{"formula": "MgO", "sg": "Fm-3m", "case": "S on O's site, charge +1, spin 1/2, about D2h symmetry", "xc": "r2SCAN on HSE06 geometries", "total spin population on the Mg atoms [electrons]": 0.02, "total spin population on the O atoms [electrons]": 0.59, "total spin population on the S atoms [electrons]": 0.39}